First-principles data

1. monoclinic Hg3ZnSe2TeS in Pm, -1% (001) biaxial strain: AM05 volume 28 Å³/atom